Simulation summary

a free-standing (101) film of 6 cation layers cut from tetragonal (P42/nmc) HfO2 (indexed on a 3.6 × 3.6 × 5.2 Å cell, with 2 H2O taken up on each face, doped with 2 N for O and 1 O vacancy per 45 Å² cell, dopants in the second cation layer at the face with the lower vacuum level before doping) was studied in PBEsol on r2SCAN+rVV10 geometries (remark: not checked against measurements; includes the doped film's leaving its phase), where its reaction energy for N doping by NH3 with H2O given off equals 2.319 eV per N. a freestanding (001)-oriented ZrO2 thin film 6 cation layers thick, cut from the ferroelectric orthorhombic Pca2_1 phase (polar axis c, 1×2 cell, with 2 × (OH⁻ added on the positive face and H⁺ added on the negative face), doped with 1 N for O and 1 F for O per 53 Å² cell, dopants in the outermost cation layer at the polarization's positive face) was studied in r2SCAN on r2SCAN+rVV10 geometries (remark: not checked against measurements; includes a lasting rearrangement of the host), where its E_sol(N), HF and NH3 consumed, H2O released equals 0.162 eV per N.